Computed values

B at the Ir(111)/TiN(001) coincidence interface, one solute atom per 1.02 nm², matched at 16:11 surface cells, rotated by 4.3°, TiN strained by 3.6% and 0.3% | r²SCAN (remark: not checked against measurements; an idealized interface, with no sites tried inside the TiN) | segregation energy at the most stable site, relative to an interstitial site in bulk Ir (negative = favorable segregation) -2.46 eV